Computed values

amorphous HfO2 surface with an OH density of 6.7 nm⁻², HfCl4 adsorbed on a full inhibitor layer of dichlorodimethylsilane (bound by SiMe2Cl2 + H* → SiC2H6Cl* + HCl; 3.3 per nm²), less one molecule per cell,, lateral cell area: 1.19 nm² | r2SCAN+rVV10 (remark: not checked against measurements; one patch of a glass that a learned potential made) | non-dissociative adsorption energy (negative if bound): -1.22 eV
amorphous WO3 with an OH density of 4.1 nm⁻², as a model of native W oxide, tetrakis(dimethylamido)hafnium adsorbed on a full inhibitor layer of butylphosphonic acid (bound by BuPO3H2 + OH* → PC4H10O3* + H2O; 1.4 per nm²), lateral cell area: 1.46 nm² | r2SCAN+rVV10 (remark: not checked against measurements; one patch of a glass that a learned potential made) | non-dissociative adsorption energy (negative if bound): -1.50 eV
SiO2 (amorphous, 4.1 surface F per nm²), (1-ethyl-1,4-cyclohexadiene)(ethylbenzene)ruthenium adsorbed, lateral cell area: 1.45 nm² | rev-vdW-DF2//r2SCAN+rVV10 (remark: not checked against measurements; crowded by its periodic images; one patch of a glass that a learned potential made; the slab has a lower form) | non-dissociative adsorption energy (negative if bound): -0.73 eV
Cu(111) (clean surface), bis(cyclopentadienyl)dimethylhafnium adsorbed on a full inhibitor layer of butanethiol (bound by BuSH → C4H9S* + ½ H2; 6.1 per nm²), lateral cell area: 1.48 nm² | r2SCAN+rVV10 (remark: not checked against measurements) | non-dissociative adsorption energy (negative if bound): -0.44 eV
clean TiN (100) facet, bis(acetylacetonato)dioxomolybdenum adsorbed on a full inhibitor layer of aniline (bound by aniline → C6H6N* + ½ H2; 4.5 per nm²), lateral cell area: 1.78 nm² | r2SCAN+rVV10 (remark: not checked against measurements; its electronic state is in doubt) | non-dissociative adsorption energy (negative if bound): -0.68 eV
W(110) (clean surface), tetrakis(ethylmethylamido)hafnium adsorbed on a full inhibitor layer of butanethiol (bound by BuSH → C4H9S* + ½ H2; 6.1 per nm²), less one molecule per cell,, lateral cell area: 1.48 nm² | rev-vdW-DF2//r2SCAN+rVV10 (remark: not checked against measurements; the reference layer relaxed to a lower form) | non-dissociative adsorption energy (negative if bound): -0.62 eV
Si(110), with one H on each top Si atom, RuO4 adsorbed, 1.25 nm² cell | r2SCAN+rVV10 (remark: not checked against measurements; a lower, reacted state exists; an electron probably moves on adsorption) | non-dissociative adsorption energy (negative if bound): -0.35 eV
OH-passivated 4H-SiC(0001) (one Si–OH bond per topmost Si), (1-ethyl-1,4-cyclohexadiene)(ethylbenzene)ruthenium adsorbed, lateral cell area: 0.98 nm² | rev-vdW-DF2//r2SCAN+rVV10 (remark: not checked against measurements; crowded by its periodic images; on the hexagonally stacked one of this polytype's two terraces) | non-dissociative adsorption energy (negative if bound): -0.77 eV
Ru(0001) surface covered by a quarter monolayer of oxygen on hcp sites in a (2×2) pattern, MoO2Cl2 adsorbed on a full inhibitor layer of butanethiol (bound by BuSH → C4H9S* + ½ H2; 5.7 per nm²), less one molecule per cell,, lateral cell area: 1.76 nm² | optB88-vdW//r2SCAN+rVV10 (remark: not checked against measurements; it binds more strongly between the inhibitors; the reference layer relaxed to a lower form) | non-dissociative adsorption energy (negative if bound): -0.65 eV
Ir(111) (clean surface), MoO2Cl2 adsorbed on a full inhibitor layer of (dimethylamino)trimethylsilane (bound by SiMe3(NMe2) → SiC5H14N* + ½ H2; 1.9 per nm²), less one molecule per cell,, lateral cell area: 1.59 nm² | r2SCAN+rVV10 (remark: not checked against measurements) | non-dissociative adsorption energy (negative if bound): -2.59 eV
amorphous Si3N4 with 4.3 F and 4.3 NH per nm², tricarbonyl(2,3-dimethylbutadiene)ruthenium adsorbed, 1.16 nm² cell | HSE06-D3(BJ)//r2SCAN+rVV10 (remark: not checked against measurements; one patch of a glass that a learned potential made; the slab has a lower form) | non-dissociative adsorption energy (negative if bound): -0.90 eV
model Ru native oxide: disordered RuO2 overlayer on Ru(0001), 3.8 OH per nm², bis(ethylcyclopentadienyl)ruthenium adsorbed on a full inhibitor layer of acetic acid (bound by AcOH + OH* → C2H3O2* + H2O; 3.8 per nm²), less one molecule per cell,, lateral cell area: 1.57 nm² | rev-vdW-DF2//r2SCAN+rVV10 (remark: not checked against measurements; a better pose may have been missed; its electronic state is in doubt; one patch of a glass that a learned potential made; the reference layer relaxed to a lower form) | non-dissociative adsorption energy (negative if bound): -0.77 eV